First-principles data

According to r2SCAN+rVV10, InTaS₄ [P2/c, no. 13] has a volume per atom of 21 Å³/atom.
At the DFT (r2SCAN) level, InGa₅N₄ [Cm, no. 8] shows a volume per atom of 14 Å³/atom.
According to DFT (r2SCAN), Tl₅PbSi₃ [I4/mmm, no. 139] has a volume per atom of 26 Å³/atom.
According to DFT (r2SCAN), Sr₂B [Cmcm, no. 63] has a volume per atom of 40 Å³/atom.
According to r2SCAN+rVV10, Y2TaS5 [C2/m] has a volume per atom of 20 Å³/atom.
At the r2SCAN+rVV10 level, NiSb₂Te₅ [P3, no. 143] shows a volume per atom of 30 Å³/atom.
According to DFT (r2SCAN), Co₂NiCu₅ [R3̄m, no. 166] has a volume per atom of 11 Å³/atom.
At the r2SCAN+rVV10 level, Fe₇Ge [Fm3̄m, no. 225] shows a volume per atom of 12 Å³/atom.
According to DFT (r2SCAN), Cs₃OsO₆ [P6₃/mmc, no. 194] has a volume per atom of 24 Å³/atom.
At the DFT (r2SCAN) level, Fe₂Ru₂CuGa₇ [C2, no. 5] shows a volume per atom of 14 Å³/atom.
At the DFT (r2SCAN) level, YZrO₂N [Ibca, no. 73] shows a volume per atom of 14 Å³/atom.
According to r2SCAN+U+rVV10, PbMnZrO₅ [R3, no. 146] has a volume per atom of 12 Å³/atom.
According to r2SCAN+rVV10, FeTa₃N₆ [C2/m, no. 12] has a volume per atom of 12 Å³/atom.
According to DFT (r2SCAN), In₂B [R3̄m, no. 166] has a volume per atom of 21 Å³/atom.
At the r2SCAN+rVV10 level, LaRhCuZn [P2/m, no. 10] shows a volume per atom of 18 Å³/atom.
At the DFT (r2SCAN) level, KCo₂S₂ [I4/mmm, no. 139] shows a volume per atom of 18 Å³/atom.
At the DFT (r2SCAN) level, CaAgTe2 [C2] shows a volume per atom of 30 Å³/atom.
According to r2SCAN+rVV10, NiSe₄ [C2/m, no. 12] has a volume per atom of 26 Å³/atom.
According to r2SCAN+rVV10, RuSnSi2As5 [Pca21] has a volume per atom of 21 Å³/atom.
According to DFT (r2SCAN), YRhWO₆ [P1̄, no. 2] has a volume per atom of 12 Å³/atom.
According to DFT (r2SCAN), Sc2NbO5 [C2/m] has a volume per atom of 12 Å³/atom.
According to r2SCAN+U, ZnCrF₄ [P2₁/c, no. 14] has a volume per atom of 12 Å³/atom.
According to r2SCAN+rVV10, Ge₂Bi₅ [Pmna, no. 53] has a volume per atom of 33 Å³/atom.
According to DFT (r2SCAN), PaNiAg₄ [P2₁/m, no. 11] has a volume per atom of 18 Å³/atom.